Computed values

formula  symmetry  method  remark  result
tetragonal Rb$_{2}$CuMnCl$_{6}$  P4/mbm  r²SCAN+rVV10  the magnetic order is undecided  largest atomic moment 4.24 μB; magnetisation 0.19 T; size of the spin polarisation at Fermi level 100 %; lead of parallel spins over the best other order 2.9 meV per magnetic atom
cubic Sr$_{2}$NiPoO$_{6}$  Fm-3m  r²SCAN+U  -  largest atomic moment 1.61 μB; magnetisation 0.00 T; lead of parallel spins over the best other order -100.4 meV per magnetic atom
LiPtCrO4  Imma  GGA-PBEsol  -  largest atomic moment 2.27 μB; magnetisation 0.00 T; lead of parallel spins over the best other order -52 meV per magnetic atom
rhombohedral MnBO$_{3}$  R-3  r²SCAN+U+rVV10  -  largest atomic moment 4.18 μB; magnetisation 1.03 T; lead of parallel spins over the best other order 26 meV per magnetic atom
Ba2NiTcO6  P63mc  r²SCAN+U  -  largest atomic moment 1.66 μB; magnetisation 0.26 T; lead of parallel spins over the best other order 9 meV per magnetic atom
hexagonal Zr$_{2}$Be$_{3}$Zn  P6$_{3}$/mmc  r2SCAN meta-GGA  -  largest atomic moment 0.34 μB; magnetisation 0.00 T; size of the spin polarisation at Fermi level 0.0 %; lead of parallel spins over the best other order -5 meV per magnetic atom
monoclinic BaMnFeOSe$_{2}$  P2$_{1}$/m  r2SCAN meta-GGA  -  largest atomic moment 3.66 μB; magnetisation 0.00 T; lead of parallel spins over the best other order -136 meV per magnetic atom
triclinic Cu$_{3}$Si$_{2}$Te$_{2}$O$_{13}$  P-1  r²SCAN+D4  -  largest atomic moment 0.68 μB; magnetisation 0.00 T; lead of parallel spins over the best other order -0.6 meV per magnetic atom
hexagonal SrRu$_{3}$Ga$_{2}$  P6/mmm  r2SCAN meta-GGA  -  largest atomic moment 1.00 μB; magnetisation 0.32 T; size of the spin polarisation at Fermi level 29 %; lead of parallel spins over the best other order 11 meV per magnetic atom
hexagonal MoFeP  P-62m  r2SCAN meta-GGA  -  largest atomic moment 1.76 μB; size of the spin polarisation at Fermi level 0.0 %
orthorhombic CsGdZnO$_{3}$  Cmcm  r2SCAN meta-GGA  -  largest atomic moment 6.86 μB; magnetisation 0.00 T; lead of parallel spins over the best other order -3 meV per magnetic atom
EuMnSbH  P4/nmm  r2SCAN meta-GGA  -  largest atomic moment 6.64 μB; magnetisation 0.00 T; size of the spin polarisation at Fermi level 0.0 %; lead of parallel spins over the best other order -129 meV per magnetic atom